First-principles data

| crystal | symmetry | case | theory | remark | result |
|---|---|---|---|---|---|
| GaInNAs | Pmn21 | -3% biaxial strain in the (001) plane | MS1 | - | DOS near EF (about ±0.2 eV) 0.027 states/eV per atom; energy relative to the unstrained structure 15.13 meV/atom; mean in-plane stress σ∥ (positive = tensile) -4.004 GPa |
| CuAuAgIn2 | P3m1 | - | HISS | - | DOS near EF (about ±0.2 eV) 0.219 states/eV per atom |
| SnPb6Si | P3m1 | - | r2SCAN | - | DOS near EF (about ±0.2 eV) 0.301 states/eV per atom |
| Ba2CuPd | R3m | - | HSE06 | - | DOS near EF (about ±0.2 eV) 0.707 states/eV per atom |
| AsNi2PRh2 | P4mm | - | AM05 | - | DOS near EF (about ±0.2 eV) 0.154 states/eV per atom |
| Co5Al4Si | P4/mmm | - | LDA | - | DOS near EF (about ±0.2 eV) 0.587 states/eV per atom; spin polarization around the Fermi energy 15.43 %; maximum local spin moment 0.407 μB |
| Sc3SeTe2 | P-3m1 | - | optB88-vdW | - | DOS near EF (about ±0.2 eV) 0.827 states/eV per atom |
| NbIrTiAl | F-43m | - | vdW-DF-C09 | not the ground state | DOS near EF (about ±0.2 eV) 1.169 states/eV per atom; mean magnitude of the group velocity on the Fermi surface 2.552 10⁵ m/s; spin polarization around the Fermi energy 2.53 %; maximum local spin moment 1.028 μB |